When Li2Cr2O7 (No. 2) is calculated with HSE06, the theoretical minimum direct band gap is 3.86 eV.

When Zn7AlOF15 (No. 25) is calculated with r²SCAN+rVV10, the bulk elastic modulus is 123 GPa.

We ran HSE06 on Ge12Si12O47Te (P1) and found that its theoretical electronic band gap is 3.60 eV.

When In9Se8 (P-6m2) is calculated with r²SCAN+rVV10, the volumetric mass density is 5.06 g/cm³, the cohesive energy is 3.21 eV/atom and the N(EF) is 0.253 per eV per atom.

When RbLa3Hf4Sb2Te2O24 (No. 1) is calculated with r²SCAN, the shear modulus of elasticity is 78 GPa and the Young's modulus E is 199 GPa.

We ran r²SCAN+rVV10 on AgZnSeBr (No. 29) and found that its V/N is 25.6 Å³ per atom.

When the (101) facet of marcasite-type RuN2 is calculated with r²SCAN, the molecular H2 adsorption energy (DFT, r2SCAN) is -0.45 eV.

We ran r²SCAN on SrLaSc3RuSn2 (No. 123) and found that its magnetic moment per atom is 0.00 Bohr magnetons per atom.

We ran r²SCAN on Na3GaP2 (No. 72) and found that its theoretical minimum direct band gap is 1.76 eV.

We ran r²SCAN+U on NiCo3O4 (Pm-3m) and found that its maximum magnetic moment on an individual atom is 2.59 μ_B, its magnetic polarization J is 0.00 T and its energy gain of the FM state over the most stable alternative spin configuration is -78.3 meV per magnetic atom.

We ran HSE06 on Ba2Mg2Zn2B3As4N3 (No. 2) and found that its theoretical minimum direct band gap is 0.97 eV and its theoretical Eg (with SOC) is 0.86 eV.

We ran r²SCAN+rVV10 on K4Zr3Se6 (No. 166) and found that its volumetric mass density is 4.21 g/cm³, its energy relative to competing phases is 89 meV per atom, its cohesive energy is 4.36 eV/atom and its N(EF) is 0.48 per eV per atom.

We ran r²SCAN on Mg2ZnBN3 (No. 194) and found that its volumetric mass density is 3.27 g/cm³, its energy relative to competing phases is 12 meV per atom and its cohesive energy is 4.50 eV/atom.

We ran r²SCAN on In2SeS2 (No. 70) and found that its magnetic moment per atom is 0.00 Bohr magnetons per atom.

When SiO(SO4) (No. 15) is calculated with HSE06, the theoretical minimum direct band gap is 7.52 eV.

We ran r²SCAN+rVV10 on HfTi2O6 (No. 70) and found that its volumetric mass density is 5.61 g/cm³, its energy relative to competing phases is 51 meV per atom and its cohesive energy is 7.23 eV/atom.

When Fe3Al3Si2 (No. 52) is calculated with r²SCAN, the formation energy is -0.17 eV/atom.

We ran r²SCAN on the (0001) surface of Zr9Sn3C8 (R-3m) (remark: on (0001), next to Sn) and found that its r2SCAN activation energy for H2O dissociation from the gas phase is 0.40 eV, its dissociation barrier of adsorbed H2O (r2SCAN) is 0.67 eV, its ETS for H2O dissociation in r2SCAN is 0.4 eV and its r2SCAN final-state (FS) energy of H2O split into neighbouring adsorbates is -0.29 eV.

When the (111) surface of La2Ir2O (Fd-3m) is calculated with r²SCAN, the specific surface energy is 1.21 J/m2.

We ran r²SCAN on Hf2RuAu (P4/nmm) and found that its shear modulus of elasticity is 69 GPa and its Young's modulus E is 183 GPa.

When Ca15PtSn16O48 (No. 1) is calculated with B3LYP, the formation energy is -2.28 eV/atom.

We ran a learned potential, on slabs that it relaxed and DFT didn't on WB6O12 (R-3) and found that its area-weighted surface energy of the Wulff shape (MLIP-relaxed slabs, no DFT relaxation) is 0.24 J/m2, its area fraction of the dominant facet family in the Wulff shape (MLIP-relaxed slabs, no DFT relaxation) is 99 %, its flatness of the Wulff construction from slabs optimized with a machine-learned interatomic potential and not with DFT is 1.16, its equilibrium crystal shape (ECS) elongation from MLFF-relaxed slabs without DFT relaxation is 1 and its equilibrium morphology sphericity (slabs optimised by ML potential, not by DFT) is 0.81.

We ran r²SCAN+rVV10 on the (100) facet of HgZnBeTe3 (No. 31) and found that its specific surface energy is 0.35 J/m2.

We ran r²SCAN on BaPa2O6 (No. 162) and found that its shear modulus of elasticity is 32 GPa and its Young's modulus E is 84 GPa.

When Sr29La2O32 (No. 65) is calculated with r²SCAN, the bulk elastic modulus is 92 GPa.

We ran r²SCAN on Li2YAu4 (No. 139) and found that its magnetic moment per atom is 0.00 Bohr magnetons per atom.

When Rb2PbW3O12 (R32) is calculated with r²SCAN, the V/N is 15.9 Å³ per atom.

When Ti(SO4)(OH)2 (No. 14) is calculated with r²SCAN, the formation energy is -1.80 eV/atom.

When Si2O3Se (No. 46) is calculated with r²SCAN, the volumetric mass density is 2.67 g/cm³, the energy relative to competing phases is 57 meV per atom and the cohesive energy is 5.74 eV/atom.

We ran DD-r²SCANH with spin-orbit coupling on CsCdHfPSe2 (No. 63) and found that its theoretical electronic band gap is 1.09 eV.

When OsAlSb (No. 64) is calculated with r²SCAN+rVV10, the formation energy is -0.01 eV/atom.

When Cs2ThO3 (C2/m) is calculated with r²SCAN+rVV10, the V/N is 22.0 Å³ per atom.